DFT results

Within transition-state theory on r2SCAN+rVV10, the reaction HfCp(NMe2)3 → C11H22HfN3* + H* (by C-H scission; HfCp(NMe2)3 = (cyclopentadienyl)tris(dimethylamido)hafnium) at a full inhibitor layer of butyltrihydroxysilane (bound by Si(nBu)(OH)3 → SiC4H11O3* + ½ H2; 5.4 per nm²), less one molecule per cell, on clean (110) surface of tungsten (10 Pa gas pressure, 1.48 nm² cell) (remark: not checked against measurements; from a constrained structure, not a true saddle; the final products' energy is unknown; the reference layer relaxed to a lower form; with estimated vibrations) is found to have a log10 of the net rate per site in s⁻¹ at 150 °C, ignoring competing reactions of -66.9, a log10 of the net rate per site in s⁻¹ at 250 °C, ignoring competing reactions of -55.5 and a log10 of the net rate per site in s⁻¹ at 350 °C, ignoring competing reactions of -47.7. Within transition-state theory on rev-vdW-DF2//r2SCAN+rVV10, the reaction Mo(CO)6 → Mo(CO)5* + CO* at a full inhibitor layer of aniline (bound by aniline → C6H6N* + ½ H2; 4.5 per nm²) on bare TiN(100) (1.78 nm² cell, gas at 10 Pa) (remark: not checked against measurements; from a constrained structure, not a true saddle; the final products' energy is unknown; the inhibitors move aside, over an unknown barrier; with estimated vibrations) is found to have a log10 of the net rate per site in s⁻¹ at 150 °C, ignoring competing reactions of -52.9, a log10 of the net rate per site in s⁻¹ at 250 °C, ignoring competing reactions of -43.2 and a log10 of the net rate per site in s⁻¹ at 350 °C, ignoring competing reactions of -36.5. The reaction [C8H11O2Si]* + HfCp(NMe2)3 → NMe2* + [C8H11O2Si]Hf(C5H5)(NMe2)2* (HfCp(NMe2)3 = (cyclopentadienyl)tris(dimethylamido)hafnium) at a full inhibitor layer of trimethoxy(phenyl)silane (bound by SiPh(OMe)3 + H* → SiC8H11O2* + CH4O; 2.5 per nm²) on a-HfO2 slab with 6.7 surface OH per nm² (10 Pa gas pressure, 1.19 nm² cell) was studied in transition-state theory on optB88-vdW//r2SCAN+rVV10 (remark: not checked against measurements; from a constrained structure, not a true saddle; one patch of a glass that a learned potential made; the final products' energy is unknown; with estimated vibrations), where its log10 of the net rate per site in s⁻¹ at 150 °C, ignoring competing reactions equals -44.5, its log10 of the net rate per site in s⁻¹ at 250 °C, ignoring competing reactions equals -37.3 and its log10 of the net rate per site in s⁻¹ at 350 °C, ignoring competing reactions equals -32.5. The reaction O-H* + Ir(MeCp)(chd) → O-Ir(MeCp)(chd·H)* (Ir(MeCp)(chd) = (1,3-cyclohexadiene)(methylcyclopentadienyl)iridium) at a full inhibitor layer of (dimethylamino)trimethylsilane (bound by SiMe3(NMe2) + H* → SiC3H9* + C2H7N; 2.8 per nm²) on a-SiO2 slab with 4.1 surface OH per nm² (10 Pa gas pressure, 1.45 nm² cell) was studied in transition-state theory on rev-vdW-DF2//r2SCAN+rVV10 (remark: not checked against measurements; from a constrained structure, not a true saddle; one patch of a glass that a learned potential made; the final products' energy is unknown; the slab has a lower form; with estimated vibrations), where its log10 of the net rate per site in s⁻¹ at 150 °C, ignoring competing reactions equals -61.6, its log10 of the net rate per site in s⁻¹ at 250 °C, ignoring competing reactions equals -50.2 and its log10 of the net rate per site in s⁻¹ at 350 °C, ignoring competing reactions equals -42.4.